First-principles data

1. L12 titanium trialuminide, Co_Ti, on 1 of 8 sublattice sites: MVS density of states within about 0.4 eV of the Fermi level 0.428 states/eV per atom
2. monoclinic Nb1 O4 V1 (space group C2/m, No. 12): GAM density of states within about 0.4 eV of the Fermi level 0.497 states/eV per atom, spin polarisation near the Fermi level 99.95 %, largest spin moment on one atom 1.880 μB
3. kotulskite (palladium monotelluride), Ta_Pd, on 1 of 16 sublattice sites: optB88-vdW density of states within about 0.4 eV of the Fermi level 0.579 states/eV per atom
4. tetragonal Pd1 Rh3 (space group I4/mmm, No. 139), Va_Rh[0] (site 2 of 2), cell size N_atoms = 32: PBEsol density of states within about 0.4 eV of the Fermi level 1.497 states/eV per atom